Computed values

amorphous Sn14.1In13.4Ga9.7O62.8 by r2SCAN+rVV10 (remark: a learned potential made the glass; this method failed its lab check; its conductivities tend to be low) -> Allen-Feldman thermal conductivity at 600 K 0.904 W/mK